Compound & Space group & System & Functional & Remark & Result & experiment \\
\hline
CaAgSF & Pcca & - & r2SCAN+rVV10 & - & magnetic moment per atom 0.00 Bohr magnetons per atom & - \\
W2Mo2Si8H & Cmm2 & no spin & r2SCAN & - & ΔHf -0.24 eV atom⁻¹ & - \\
TiAu2 & I4/mmm & no spin & r2SCAN & - & ΔHf -0.46 eV atom⁻¹ & - \\
ZnSc3InGa4TiO15 & C2 & - & r2SCAN & - & ΔHf -2.70 eV atom⁻¹ & - \\
Zr4AlC3 & P6_3/mmc & neutral Al monovacancy & r2SCAN & - & change in net magnetic moment per vacancy 0.00 μ_B & - \\
Hg3Cd8MoS12 & P1 & - & r2SCAN+rVV10 & - & cell volume per atom 24.9 Å³/atom & - \\
Lu6Hf2WC8 & P-31m & - & r2SCAN & - & theoretical energy gap 0.00 eV & - \\
Ba4GaON3 & Pbca & - & HSE06 & - & theoretical minimum direct energy gap 2.20 eV; theoretical electronic band gap Eg with SOC included 2.16 eV & - \\
Pr3Cu4Sn4 & Immm & (001) surface & r2SCAN & - & γ_surf 1.20 J m⁻² & - \\
KCuZrS3 & Cmcm & (010) surface & r2SCAN & - & valence band maximum below the vacuum level 2.13 eV & - \\
RbBa2PCl2 & P6_3/mmc & - & r2SCAN+rVV10 & - & B0 27 GPa & - \\
Sc2HfTiIr4 & P4/mmm & - & r2SCAN & - & cell volume per atom 16.4 Å³/atom & - \\
fergusonite LaNbO4 & C2/c & - & r2SCAN+rVV10 & - & magnetic moment per atom 0.00 Bohr magnetons per atom & - \\
B2O3 & R-3c & - & HSE06 & - & theoretical minimum direct energy gap 7.00 eV & - \\
La4Sb3H3 & I-43d & - & r2SCAN & - & magnetic moment per atom 0.00 Bohr magnetons per atom & - \\
KHf6N8 & P-3m1 & - & r2SCAN+rVV10 & - & theoretical density 9.42 g/cm^3; energy relative to competing phases 70 meV atom⁻¹; cohesive energy 7.07 eV atom⁻¹; density of states at the Fermi energy 0.16 per eV per atom & - \\
MnSeO4 & R-3 & - & r2SCAN+U+rVV10 & - & theoretical density 4.14 g/cm^3; energy relative to competing phases 177 meV atom⁻¹ & MnSeO4 (α, NiSO4 type, Cmcm): density 4.311 g/cm³ (X-ray density) \\
CsSc3Ta2W2O16 & C2/c & - & HSE06 & - & cell volume per atom 12.9 Å³/atom & - \\
Sr2PtO3 & Pmm2 & - & HSE06 & - & theoretical minimum direct energy gap 1.91 eV; theoretical electronic band gap Eg with SOC included 1.73 eV & - \\
Ca6FeCrN6 & P-6 & - & r2SCAN & - & ΔHf -1.01 eV atom⁻¹ & - \\
TlErZnS3 & Cmcm & - & HSE06 & 4f levels left out & theoretical minimum direct energy gap 3.21 eV; theoretical electronic band gap Eg with SOC included 2.89 eV & - \\
MnIrTe & F-43m & - & r2SCAN & - & cell volume per atom 19.5 Å³/atom & - \\
In3GaAl4As8 & P-4 & - & HSE06 & - & theoretical electronic band gap Eg with SOC included 1.56 eV & - \\
YPtAs & P-6m2 & (0001) surface & r2SCAN & - & work function 2.16 eV & - \\